Within r2SCAN on HSE06 geometries, the vacancy–silicon complex (V_{Ga}–Si_{Ga}) in wurtzite GaN (space group P6_3mc, #186) (charge 0, spin 1, about C1 symmetry, nucleus: N with 3 Ga at 1.92 to 1.93 Å, with the most spin) (remark: the ground state is unsure) is found to have a ¹⁴N quadrupole coupling constant e²qQ/h of 3.72 MHz and a net spin within the atom's Voronoi cell of 0.792 electrons. The reaction Ti(acac)* + 3 F* → Ti vacancy + TiF3(acac)(g) at a top Ti atom (originally bonded to 4 O and 2 F) on fluorinated anatase TiO2(101) carrying 10.3 F/nm² (1.16 nm² surface cell) was studied in r2SCAN+rVV10 (remark: not checked against measurements), where its E_des(etch product) equals 3.78 eV. The etch step NF3(g) → F (on 2 Hf) + NF2 (on 1 Hf) (NF3 breaking its N-F bond) on clean m-HfO2(001) (1.06 nm² surface cell) was studied in HSE06-D3(BJ)//r2SCAN+rVV10 (remark: not checked against measurements; the surface is metastable, as it has a lower form), where its Ea from the adsorbed state equals 0.43 eV, its energy of the TS referenced to the separated reactants equals 0.21 eV, its reverse activation barrier, Ea,rev equals 1.36 eV and its largest cumulative energy rise between any state and a later one on the reaction pathway equals 0.43 eV. Within ωB97M-V//r2SCAN+rVV10, butanal adsorbed on β-Si3N4(0001) with 6.0 F and 6.0 NH per nm² (molecular adsorbate, areal density 0.67 nm⁻²) (remark: not checked against measurements) is found to have an adsorption energy, defined as E(adsorbate/surface) − E(surface) − E(free adsorbate) of -0.68 eV. Rh/Rh(111), single adatom at a B-type step with alternating Rh and Ni edge atoms was studied in transition-state theory on r2SCAN+rVV10 with PBEsol's prefactor (remark: this method missed its lab check on barriers; functionals disagree on its spin; the slab's magnetism may be an artefact; the added element's arrangement is assumed; the prefactor is assumed, and may be tenfold off; only a scale, as the barrier is under 3 kT), where its exchange-mediated step-descent rate per path, 250 °C equals 2.6e+11 s⁻¹ and its exchange-mediated step-descent rate per path, 400 °C equals 4.2e+11 s⁻¹. The aluminum vacancy in wurtzite AlN (defect charge -1, total spin 1, approximate point group Cs) was studied in hybrid DFT (HSE06), where its combined contribution of all aluminum atoms to the net spin magnetisation equals 0.01 electrons and its combined contribution of all nitrogen atoms to the net spin magnetisation equals 2.00 electrons. A C atom (in C4H11NSi; bonded to 3 H and N; one of 2 alike) of the adsorbed product of the step O-SiMe2(NMe2)* + H → O-SiMe(NMe2)(CH2)* + H2 (earlier: SiMe2(NMe2)2 binds at O-H and loses NMe2 as HNMe2) on α-cristobalite SiO2(101) slab with single (Q3) silanols at a coverage of 4.9 nm⁻² (adsorbed at an areal density of 0.61/nm²) was studied in r2SCAN on r2SCAN+rVV10 geometries (remark: the product may have lower forms), where its Bader charge on C in the ground state equals 0.31 e, its Bader charge on core-ionised C, counting the hole's positive charge equals -0.78 e, its screening electrons gained by the adsorbate with the core hole (Bader count, which overstates charge transfer) equals 0.08 and its spread of the C 1s initial-state shifts across like atoms (highest minus lowest) equals 0.33 eV. interstitial O in amorphous In-Zn oxide (In:Zn = 1:1) (at a site where it rests at charge 0 as a peroxide ion, with O bonded to Zn at 2.12 Å, In at 2.19 Å, and O bonded to In at 2.25 Å, In at 2.34 Å, In at 2.55 Å, Fermi level at the conduction band minimum, against ½O2) was studied in hybrid DFT (HSE06) (remark: a learned potential made the glass; not checked against measurements, and a related check on crystals missed; a single hole may be bound too weakly; one site in one model; includes a lasting rearrangement of the glass), where its defect formation energy, q = -1 equals 0.81 eV. Aluminum in an interstitial position in zinc-blende GaP (at the chemical-potential limit giving the lowest formation energy, Δμ(Al) = -0.44 eV (elemental reference)) was studied in r2SCAN with HSE06 band edges (remark: a lower state may be missing; the guest may have taken a host atom's site; not checked against measurements), where its energy of formation for net charge +1 with the electron chemical potential at the VBM equals 2.33 eV and its formation energy with the Fermi level at midgap equals 3.46 eV. Sb on Si's site in C54 TiSi2 (space group Fddd) was studied in DFT (PBEsol) (remark: not checked against measurements), where its V_rel equals 9.4 Å³, its slope of the defect formation energy versus biaxial strain in the (001) plane (tensile positive) equals -155 meV/% and its dE_f/dε (uniaxial stress ∥ [100], tensile ε > 0) equals -72 meV/%. The reaction In-O + H2O → In-OH + H-O of one molecule with one In-O bond in a-InGaZnO4 (at one 2.09 Å bond picked as typical, with the attacked In bonded to 5 O, and the leaving O to 1 Ga, 1 Zn and 1 In at angles of 102° and 137° to the bond) was studied in r2SCAN+rVV10 (remark: a learned potential made the glass; the attacked bond doesn't fully break; the search may have missed a lower form), where its calculated supercell band gap at Γ in the product state equals 1.48 eV. the gas-phase dissociation SiN → Si + N (parent molecule: silicon mononitride) was studied in PBE0-D3(BJ)//ωB97X-D3(BJ) (remark: not checked against measurements), where its BDE at 0 K equals 4.40 eV. Within G₀W₀@r2SCAN + r2SCAN relaxation energies, S on N's site in Si2ON2 (space group Cmc21) (remark: a charge may not be stable; the host's gap may be too narrow; the carriers probably lie mostly on the host's atoms; not converged with the cell's size; not checked against measurements) is found to have an ε(1-/2-) − Ev of 6.32 eV. the surface reaction CH2CCHC(CH2)O* + O* ⟶ CH2C(O)CHCCH* + OH* on the Mo(110) slab was studied in harmonic transition-state theory on rev-vdW-DF2 (remark: this method missed its lab check on barriers; a lower minimum lies just before the saddle), where its log₁₀(k1/s⁻¹), forward step, per site with θ = 1 for each adsorbed reactant, T = 200 °C equals 1.6, its log₁₀(k1/s⁻¹), forward step, per site with θ = 1 for each adsorbed reactant, T = 300 °C equals 3.6 and its log₁₀(k1/s⁻¹), forward step, per site with θ = 1 for each adsorbed reactant, T = 400 °C equals 5.0. Within r2SCAN+rVV10, nitrogen-deficient layered hexagonal AlN (no buckling allowed) with Zn at a cation fraction of 12.5% compensated by vacancies at 4.17% of the nitrogen positions (zero external stress, random alloy modelled by one Al42Zn6N46 SQS) is found to have an effective coordination number around Al of 4.5, a mean Al bond length of 1.940 angstrom, an effective coordination number around Zn of 3.9, a mean Zn bond length of 2.025 angstrom, an effective coordination number around N of 4.6 and a mean N bond length of 1.947 angstrom. Within rev-vdW-DF2, cleavage of chlorine from surface-bound SiHCl2, with SiHCl and Cl both staying adsorbed, on TaSi2(10-12) terminated by silicon (remark: not checked against measurements) is found to have a reaction energy E_rxn, non-interacting separate adsorbates of -0.55 eV. Within HISS, a vacant O site near the interface of the HfO2/SiO2 stack on the (001) face of Si (0.3 Å into the Si from interface 1, the upper (001) face of Si against SiO2, total charge 0, reaction: among the atoms of Si-Si + HCl, a step that breaks Si-Si, Hf-Cl and O-H and forms Si-H, Si-Cl and Si-H) (remark: one path at one site in one model; an end point may not be fully relaxed; the path dips below its end; not checked against measurements) is found to have an EFS − EIS of 1.14 eV. the reaction TaCp(CO)2* → Ta(CO)2* + (Cp)* on Al-terminated Al3Ta(110) was studied in RPBE//rev-vdW-DF2 (remark: a much lower path may exist; DFT didn't follow the whole path), where its activation barrier relative to the adsorbed reactant equals 1.63 eV. A substitutional tantalum atom in hcp Co was studied in DFT (PBEsol), where its local magnetic moment on the solute atom equals -0.4 μ_B and its defect-induced change in total magnetic moment equals -5.4 μ_B. the gas-phase reaction Al(iPr-amd)(C2H5)2 → Al(iPr-amd)(C2H5) + C2H5 (iPr-amd: N,N'-diisopropylacetamidinate) was studied in a collision-limit estimate on PBE0-D3(BJ) with Lindemann falloff (remark: not checked against measurements), where its log10(k_max / s⁻¹) at 300 °C in 100 Pa N2, with k_max an upper bound on the rate constant equals -9.1. a V atom occupying the Hf lattice site in an unsupported 1T-HfS2 monolayer was studied in hybrid DFT (HSE06) (remark: such values missed their lab check), where its acceptor ionization energy (0/1-) equals 0.69 eV, its Ec − ε(0/1-) equals 1.49 eV, its ε(0/-1) vs. vacuum equals -6.36 eV, its ε(1-/2-) − Ev equals 2.22 eV, its Ec − ε(1-/2-) equals -0.04 eV and its ε(-1/-2) vs. vacuum equals -4.83 eV. Si2H6* + Cl* → SiH3SiH2* + HCl* on Si-terminated RhSi(011) (MnP-type, b < a < c) was studied in harmonic transition-state theory on RPBE//rev-vdW-DF2 (remark: an adsorbate has partly split; further bonds break past the saddle), where its log10 kb (s⁻¹ per site, unit coverages) at 300 °C equals 4.1. Within rev-vdW-DF2, Hdmpd adsorbed on Ru(0001) (Hdmpd: 2,4-dimethyl-1,3-pentadiene) (remark: this method missed its lab check) is found to have an energy of adsorption (negative = exothermic) of -2.53 eV and a formation energy (reference species: CH4(g), H2(g)) of 3.88 eV. A Ga atom (bonded to 4 O at 1.83 to 1.93 Å) in amorphous In-Ga-Zn-O (In:Ga:Zn = 2:2:1) (undefected host, quenched structure no. 1) was studied in LAK on r2SCAN geometries (remark: such values missed their lab check; a learned potential made the glass), where its NQCC C_Q for Ga-71 equals 19.8 MHz. A tungsten atom occupying a lead lattice site in tetragonal PbTiO3 (space group P4mm, #99) was studied in hybrid DFT (HSE06), where its ZPL (h⁺ capture at q = +2) equals 1.94 eV, its relaxation energy for hole capture in charge state +2 equals 1.04 eV, its mean phonon energy ħω for hole capture at q = +2 equals 65 meV, its classical NMP hole-capture barrier (initial charge state +2) equals 0.19 eV, its PL band maximum ħω_max for radiative capture of a VBM hole in charge state +2 equals 0.90 eV and its 300 K emission peak width (FWHM) for capture of a VBM hole by the +2 charge state equals 0.67 eV. CH3CHCH2(ads) on PtSi(011) (b < a < c setting) with outermost Si layer was studied in detailed balance with unit sticking on optB88-vdW//rev-vdW-DF2 (remark: the same calculation in rev-vdW-DF2 missed its lab check on binding energies), where its log10(kd/s⁻¹) for desorption at 200 °C equals 0.4, its log10(kd/s⁻¹) for desorption at 300 °C equals 3.5 and its log10(kd/s⁻¹) for desorption at 400 °C equals 5.6. Within r2SCAN ΔSCF, a Hf atom (bonded to 7 O at 2.06 to 2.76 Å; 4.0 Å into the amorphous HfO2 from the electrode's outer plane) in a stack of Pt(111)/a-HfO2/Pt(111) (remark: atoms' shifts narrowly missed their lab check; one small model of the interface; the stack has a lower, rebuilt form; the oxide's binding energies are probably too high) is found to have a Hf 4f XPS binding energy difference (solid vs. Fermi level minus gas-phase HfF4 vs. vacuum level) of -9.29 eV. Within r2SCAN+rVV10, a free-standing (112) slab of tetragonal (P42/nmc) ZrO2 with 8 cation layers (indexed with a = 3.6 Å, b = 3.6 Å, c = 5.2 Å, coverage of 1 HF per 37 Å² on each surface) (remark: not checked against measurements; it may have no barrier to the lower form; only metastable) is found to have a surface stress along the 5.08 Å cell edge (tensile positive) of -1.68 N/m, a surface stress τ transverse to the 5.08 Å unit-cell edge (τ > 0 tensile) of 2.58 N/m and a magnitude of the surface shear stress along the 5.08 Å cell edge of 0.01 N/m. wurtzite-structure ZnO with 2.08% cation-site occupancy by titanium and 2.08% charge-compensating metal-site vacancies (zero external stress, random alloy modelled by one Zn46TiO48 SQS) was studied in r2SCAN+rVV10 (remark: not checked against measurements), where its lattice parameter a equals 3.229 angstrom and its c lattice parameter equals 5.195 angstrom. Within hybrid DFT (HSE06), a cobalt atom occupying a gallium lattice site in GaAl7N8 (space group Cm, #8) (ordered phase of the alloy) (remark: this method missed its lab check) is found to have a most positive thermodynamically stable charge state of 1 e and a lowest thermodynamically stable charge state of -1 e. the reaction SiFI* → SiF* + I* on Ni-terminated δ-Ni2Si(100) (axes b < a < c) was studied in optB88-vdW//rev-vdW-DF2 (remark: the same calculation in rev-vdW-DF2 missed its lab check; an adsorbate has partly split; the saddle is mainly another motion than the bond's breaking), where its activation barrier relative to the adsorbed reactant equals 0.27 eV. In(NMe2)3 adsorbed on hydroxylated bixbyite In2O3(111), with 3.4 bridging OH per nm² (molecular adsorbate, areal density 0.56 nm⁻²) was studied in r2SCAN+rVV10 (remark: at best metastable, as a reacted form is lower in r2SCAN+rVV10; a bond of the surface opens), where its adsorbate charge state from Bader charge analysis (net charge, electron gain negative) equals 0.14 e and its adsorption-induced vacuum level shift equals -0.21 eV.